Simulation summary

Task: estimate the r2SCAN meta-GGA result for the (001) face of In1 K1 S1 [Cmcm, orthorhombic] (6.0-Å-thick slab).
Answer: ionization energy 4.01 eV

Task: estimate the DFT (PBEsol) result for a (100) thin film of Au2 Ba1 Mg1 Zn1 (about 9 Å thick, with palladium in place of the outermost gold).
Answer: density of states within about 0.2 eV of the Fermi level 0.475 states/eV per atom

Q: What does PET-OMAD-S (machine-learned potential) give for As1 S3 Sc4 [I4/mmm, tetragonal] (remark: without LO-TO splitting)?
A: The top optical phonon is 324 cm-1.

Q: What does DFT-LDA give for a neutral nickel antisite on the germanium site (Ni_Ge) (next to 3 Co and 7 Ni) in Co1 Ge1 Ni1 [Pmc2_1, orthorhombic] (supercell of 24 atoms) (remark: doubtful: the smearing may have much effect on the result)?
A: The net spin moment of the cell is 0.004 μB and the largest spin moment on one atom is 0.001 μB.

Task: estimate the optPBE-vdW result for an iridium-for-rhodium substitution (Ir_Rh) in a sheet of Rh1 S3 Sb1 (substitution level 1/8) (remark: doubtful: it includes the strain energy of another functional's geometry).
Answer: substitution energy 0.39 eV

Task: estimate the HSE06 hybrid DFT result for a neutral silver vacancy defect (v_Ag) in Ag2 Au1 In1 [I4/mmm, tetragonal] (36-atom host supercell, chemical potentials taken from the elemental phases) (remark: doubtful: it includes the strain energy of another functional's geometry).
Answer: defect formation energy 0.53 eV

Q: What does r2SCAN meta-GGA give for Ta7GeCo4 [Immm] (close pair)?
A: The interaction energy of the pair (negative for attraction) is -0.202 eV.

Task: estimate the EV93 result for a neutral sulfur vacancy defect (v_S) (next to 3 Mg and 3 Pb) in Mg1 Pb2 S2 Se1 [P3m1, trigonal] (supercell of 24 atoms).
Answer: calculated widest gap near the Fermi level 0.565 eV and calculated gap between filled and empty levels 0.565 eV